With DFT (PBEsol), we obtain for MgLu3O (Pm-3m) (remark: doubtful) a density of states within about 0.2 eV of the Fermi level of 0.456 states/eV per atom.